Within RPBE on r2SCAN geometries, the recoil ejection of Hf(OH) from the surface of a-HfO2 (6.7 OH/nm²) (Hf(OH) launched as a whole along the outward normal, its Hf having 6 bonds to surface O and lying 2.22 Å below the outermost atom, 1.19 nm² surface cell, T = 0 K) (remark: not checked against measurements; a learned potential made the glass) is found to have an energy required to fully detach neutral Hf(OH) without re-optimisation of either fragment of 17.65 eV. The recoil ejection of OH from the surface of chlorinated α-Al2O3(0001), with 5.1 terminal Cl and 5.1 bridging OH per nm² (kick along the outward normal to the group OH as a whole, which has 3 O-Al bonds to the surface and whose O lies 2.63 Å below the highest atom, 1.37 nm² cell at 0 K) was studied in RPBE on r2SCAN geometries (remark: not checked against measurements), where its energy required to fully detach neutral OH without re-optimisation of either fragment equals 6.06 eV. The recoil ejection of H from the surface of hydroxylated monoclinic ZrO2(001) with 7.5 bridging OH per nm² (momentum imparted along the outward normal to the topmost atom, H, held to the surface by 1 H-O bond, 1.07 nm² surface cell at 0 K) was studied in DFT-r2SCAN (remark: not checked against measurements), where its energy cost of removing a neutral hydrogen atom with all atomic positions fixed equals 5.12 eV. The recoil ejection of Ge from the surface of Ge(100)-(2×1), with one Cl on each dimer atom (kick along the outward normal to the Ge atom, which has 4 Ge-Ge bonds to the surface and lies 3.28 Å below the highest atom, 1.28 nm² cell at 0 K) was studied in r2SCAN+rVV10 on r2SCAN geometries (remark: the same calculation in r2SCAN missed its lab check on differences between elements' cohesive energies), where its energy cost of removing a neutral germanium atom with all atomic positions fixed equals 7.41 eV. Within r2SCAN+rVV10 on r2SCAN geometries, the recoil ejection of H from the surface of OH-terminated a-SiO2, reconstructed, then dosed with HCl at 0.7 nm⁻² (kick along the outward normal to the H atom and not to its ligands, which has 1 H-Cl bond to the surface or its ligands and lies 0.71 Å below the highest atom, 1.45 nm² cell at 0 K) (remark: not checked against measurements; a learned potential made the glass) is found to have an energy cost of removing a neutral hydrogen atom with all atomic positions fixed of 4.74 eV. Within r2SCAN+rVV10 on r2SCAN geometries, the recoil ejection of O from the surface of initially clean TiN(100) in which N is replaced by 2 O, 2.8 per square nanometre (momentum imparted along the outward normal to the topmost atom, O, held to the surface by 1 O-Ti bond, 0.71 nm² surface cell at 0 K) (remark: not checked against measurements) is found to have an energy cost of removing a neutral oxygen atom with all atomic positions fixed of 7.49 eV. Within r2SCAN+rVV10 on r2SCAN geometries, the recoil ejection of SiF2 from the surface of initially bare β-Si3N4(10-10), then modified (added HF: 6.8 per nm²) (SiF2 launched as a whole along the outward normal, its Si having 2 bonds to surface N and lying 2.26 Å below the outermost atom, 1.32 nm² surface cell, T = 0 K) (remark: not checked against measurements) is found to have an energy required to fully detach neutral SiF2 without re-optimisation of either fragment of 8.44 eV. Within PBEsol on r2SCAN geometries, the recoil ejection of Mo from the surface of pristine Mo(100) (kick 25° from the outward normal at a random open azimuth to the outermost Mo, which has 9 Mo–Mo bonds to the surface, 0.79 nm² cell at 0 K) (remark: the same calculation in r2SCAN missed its lab check on differences between elements' cohesive energies) is found to have an energy cost of removing a neutral molybdenum atom with all atomic positions fixed of 7.97 eV. Within RPBE on r2SCAN geometries, the recoil ejection of H from the surface of initially clean Cu(111) with 13.7 H atoms added per nm² (momentum imparted along the outward normal to the topmost atom, H, held to the surface by 3 H-Cu bonds, 0.66 nm² surface cell at 0 K) (remark: the same calculation in r2SCAN missed its lab check on differences between elements' cohesive energies) is found to have an energy cost of removing a neutral hydrogen atom with all atomic positions fixed of 2.34 eV. The recoil ejection of H from the surface of H-passivated Si0.5Ge0.5(100)-2×1 (one H on every dimer atom) after an uptake of 1.6 HF/nm² (momentum imparted along the outward normal to the topmost atom, H, held to the surface by 1 H-Ge bond, 1.22 nm² surface cell at 0 K) was studied in HSE06 on r2SCAN geometries (remark: not checked against measurements), where its energy cost of removing a neutral hydrogen atom with all atomic positions fixed equals 3.15 eV. The recoil ejection of MoCl2 from the surface of Cl-substituted monolayer MoS2 (2.9 Cl per nm² on S sites) (whole-group outward normal kick of MoCl2 (shared ligands counted), surface bonds 4 Mo-S + 4 Cl-Mo, Mo depth 1.90 Å below the highest atom, 1.40 nm² cell at 0 K) was studied in HSE06 on r2SCAN geometries (remark: not checked against measurements), where its energy required to fully detach neutral MoCl2 without re-optimisation of either fragment equals 9.54 eV. The recoil ejection of F from the surface of p(2×2)-reconstructed Si(100) slab (initially adsorbate-free, tilted dimers) with F added at a surface density of 16.9 nm⁻² (momentum imparted along the outward normal to the topmost atom, F, held to the surface by 1 F-Si bond, 1.18 nm² surface cell at 0 K) was studied in r2SCAN+rVV10 on r2SCAN geometries (remark: the same calculation in r2SCAN missed its lab check on differences between elements' cohesive energies), where its energy cost of removing a neutral fluorine atom with all atomic positions fixed equals 6.75 eV. Within RPBE on r2SCAN geometries, the recoil ejection of F from the surface of AlN(0001) with three F for every four top Al atoms (momentum imparted along the outward normal to the topmost atom, F, held to the surface by 1 F-Al bond, 1.00 nm² surface cell at 0 K) (remark: not checked against measurements) is found to have an energy cost of removing a neutral fluorine atom with all atomic positions fixed of 6.68 eV. Within RPBE on r2SCAN geometries, the recoil ejection of AlBr2 from the surface of initially bare Al(110), then modified (added Br: 8.9 per nm²) (kick along the outward normal to the group AlBr2 as a whole, which has 2 Al-Br bonds to the surface and whose Al lies 1.16 Å below the highest atom, 0.90 nm² cell at 0 K) (remark: the same calculation in r2SCAN missed its lab check on differences between elements' cohesive energies) is found to have an energy required to fully detach neutral AlBr2 without re-optimisation of either fragment of 2.13 eV. The recoil ejection of F from the surface of initially bare cubic TaN(100), then modified (N replaced by 3 F: 1.3 per nm²) (kick along the outward normal to the F atom, which has 1 F-Ta bond to the surface and is outermost, 0.77 nm² cell at 0 K) was studied in r2SCAN+rVV10 on r2SCAN geometries (remark: not checked against measurements), where its energy cost of removing a neutral fluorine atom with all atomic positions fixed equals 6.16 eV. Within HSE06 on r2SCAN geometries, the recoil ejection of InF from the surface of rearranged amorphous InGaZnO4 with OH, then modified by replacing OH with F (3.4 per nm²) (kick along the outward surface normal applied to InF as a unit, 4 In-O and 1 In-F surface bonds, In 1.99 Å beneath the topmost atom, 1.16 nm² supercell, T = 0 K) (remark: not checked against measurements; a learned potential made the glass) is found to have an energy required to fully detach neutral InF without re-optimisation of either fragment of 8.35 eV.